Calculated properties

r2SCAN ΔSCF on r2SCAN+rVV10 geometries run on a-SiO₂ with OH coverage of 4.1 nm⁻², surface O atom (bonded to 2 Si, and to Zr of the adsorbate; 1.2 Å below the adsorbate-free surface's top heavy atom; one of 2 alike) beside intact adsorbed Zr(NMe2)4, coverage 0.69 × 10¹⁴ cm⁻² (remark: its lab check passed, but had no case like this; one small patch, and a learned potential made the glass; the surface is metastable, as it has a lower form; at best metastable, as a reacted form is lower) finished: EB(O 1s) (adsorbate-free surface E_vac = 0, calibrated to one experimental line) = 537.52 eV, O 1s binding energy shift relative to the substrate peak = -0.68 eV, O 1s initial-state shift vs. the substrate line = -0.35 eV, screening component of the substrate-referenced oxygen 1s binding-energy shift = -0.33 eV